Simulation summary

| Compound | System | Method | Remark | Segregation energy at the most stable site, relative to a substitutional site in bulk Si (negative = favorable segregation) [eV] |
|---|---|---|---|---|
| B substituting for Si at the Σ5 (210)[001] symmetric tilt grain boundary in diamond-cubic Si | charge 0, one solute atom per 0.99 nm² | DFT (r2SCAN) | not checked against measurements; a carrier is delocalized, so it depends on the cell's size | -0.15 |